When Ge substituting for P in Al2NP (R3m) (7.69% Ge) is calculated with DFT (PBE) (remark: doubtful), the M_tot per cell is 0.495 μB and the largest local magnetic moment (spin contribution) is 0.088 μB. When a nitrogen-for-oxygen substitution (site 2 of 3) in NaH2AlCO5 (No. 74) (1 in 20) is calculated with DFT (PBEsol), the M_tot per cell is 1 μB and the largest local magnetic moment (spin contribution) is 0.320 μB. When a carbon-for-nitrogen substitution in Li5NCl2 (No. 166) (1 in 4) is calculated with DFT (PBEsol) (remark: doubtful), the M_tot per cell is 1 μB. When Cu substituting for Zn (next to 1 S and 3 Se) in Cd2ZnSSe2 (Cm) (16.7% Cu) is calculated with r2SCAN meta-GGA (remark: doubtful: the moment doesn't fit the electron count, so bands are partly filled on this k-mesh), the M_tot per cell is 0.825 μB and the largest local magnetic moment (spin contribution) is 0.300 μB. We ran DFT (PBEsol) on a phosphorus-for-oxygen substitution (5-fold site) in RbLaTiO4 (No. 107) (1 in 20) and found that its M_tot per cell is 1 μB and its largest local magnetic moment (spin contribution) is 0.478 μB. We ran r²SCAN+D4 on an antimony-for-selenium substitution in Rb5CuSe3 (No. 157) (1 in 9) and found that its M_tot per cell is 1 μB and its largest local magnetic moment (spin contribution) is 0.172 μB. We ran DFT (PBEsol) on a neutral hafnium monovacancy (site 2 of 2) in Hf3SnO8 (No. 71) (24-atom cell) (remark: doubtful: the cell isn't fully relaxed) and found that its M_tot per cell is 1.956 μB and its largest local magnetic moment (spin contribution) is 0.534 μB. When a vanadium-for-titanium substitution in ordered Zr0.5Ti0.5O2 (No. 31) (1 in 4) is calculated with PBEsol+U, the M_tot per cell is 1 μB and the largest local magnetic moment (spin contribution) is 0.965 μB. We ran DFT (PBE) on Fe substituting for In (next to 2 As, 1 P and 1 Sb) in In6SbAs2P3 (P31m) (1 in 18) (remark: doubtful: the moment doesn't fit the electron count, so bands are partly filled on this k-mesh) and found that its M_tot per cell is 4.673 μB and its largest local magnetic moment (spin contribution) is 3.111 μB. When a lead-for-aluminum substitution in AlN (under +1% of biaxial strain in the (0001) plane, 6.25% Pb) is calculated with revPBE+D3(BJ), the M_tot per cell is 1 μB and the largest local magnetic moment (spin contribution) is 0.217 μB. We ran DFT (PBE) on an antimony-for-sulfur substitution in a sheet of HfS2 (7.14% Sb) (remark: doubtful) and found that its M_tot per cell is 1 μB. When Sb substituting for W in WMo3S8 (P-6m2) (1 in 4) is calculated with vdW-DF2 (remark: doubtful: the moment doesn't fit the electron count, so bands are partly filled on this k-mesh), the M_tot per cell is 0.888 μB and the largest local magnetic moment (spin contribution) is 0.176 μB. When a neutral gallium monovacancy in In3GaN3As (No. 156) (32-atom cell) is calculated with HSEsol (remark: doubtful), the M_tot per cell is 0.500 μB and the largest local magnetic moment (spin contribution) is 0.163 μB. When a lead-for-bismuth substitution in BiSbBr6 (No. 146) (1 in 4) is calculated with DFT-LDA (remark: doubtful), the M_tot per cell is 0.000 μB and the largest local magnetic moment (spin contribution) is 0.000 μB. When a neutral gallium monovacancy in GaP (32-atom cell) is calculated with DFT (PBE) (remark: doubtful: the moment doesn't fit the electron count, so bands are partly filled on this k-mesh), the M_tot per cell is 1.887 μB and the largest local magnetic moment (spin contribution) is 0.157 μB. When a strontium-for-potassium substitution in ordered Rb0.5K0.5Cl (No. 123) (1 in 8) is calculated with DFT-LDA (remark: doubtful: the moment doesn't fit the electron count, so bands are partly filled on this k-mesh), the M_tot per cell is 0.737 μB and the largest local magnetic moment (spin contribution) is 0.010 μB. When a gallium-for-zinc substitution (site 1 of 2) in MgZn2S3 (No. 160) (1 in 8) is calculated with DFT (PBEsol) (remark: doubtful: the moment doesn't fit the electron count, so bands are partly filled on this k-mesh), the M_tot per cell is 0.630 μB and the largest local magnetic moment (spin contribution) is 0.133 μB. We ran r²SCAN+D3(BJ) on a neutral aluminum monovacancy in ScGa2AlO6 (No. 146) (40-atom cell) and found that its M_tot per cell is 3 μB and its largest local magnetic moment (spin contribution) is 0.490 μB. When a nitrogen-for-oxygen substitution (site 1 of 4) in ordered Cd0.25Zn0.75O (No. 156) (25% N) is calculated with DFT (PBE) (remark: doubtful), the M_tot per cell is 0.261 μB and the largest local magnetic moment (spin contribution) is 0.070 μB. When a neutral Ga vacancy (site 7 of 8) in Ga8TeSe7 (P3m1) (48-atom cell) is calculated with PBE+D3(BJ) (remark: doubtful), the M_tot per cell is 0.370 μB and the largest local magnetic moment (spin contribution) is 0.016 μB. When a freestanding sheet of Sb4PTe5 (middle pair) is calculated with DFT (PBE) (remark: doubtful), the M_tot per cell is 0.154 μB, the largest local magnetic moment (spin contribution) is 0.040 μB and the pair binding energy (negative = bound) is 0.104 eV. We ran DFT-LDA on Te substituting for I (4-fold site) in CsI3 (Pnma) (8.33% Te) and found that its M_tot per cell is 0.999 μB and its largest local magnetic moment (spin contribution) is 0.203 μB. When a neutral tin monovacancy in Zn2SnGeO6 (No. 146) (40-atom cell) is calculated with WC, the M_tot per cell is 4 μB and the largest local magnetic moment (spin contribution) is 0.408 μB. When a gallium-for-silicon substitution in low cristobalite (SiO2) (25% Ga) is calculated with DFT (PBE) (remark: doubtful), the M_tot per cell is 1 μB.